DFT results

Ti3Al on amorphous ZrO2 / r2SCAN meta-GGA (remark: a learned potential made the glass) / work function of the parted electrode 3.579 eV / unrelaxed work of separation 4.189 J/m²
P63/mmc PdTe(10-11) on R-3c TeO3(12-32) / r²SCAN+rVV10 (remark: this method failed a lab check: work of separation) / work of separation 1.35 J/m²
zinc silicon arsenide (101) (I-42d) deposited on zinc tin phosphide (101) (I-42d), coincidence cell 2 / r²SCAN+rVV10 / work of separation 1.91 J/m² / shortest distance across 2.27 Å / interface dipole -0.02 eV
Pt3Sn(111) on HfO2(101) (tetragonal zirconia structure) / r²SCAN+rVV10 (remark: this method failed a lab check: a work of adhesion's change between two substrates) / work of separation 0.93 J/m² / work of adhesion (at most twice the metal's surface energy) 0.93 J/m² / contact angle 117 degrees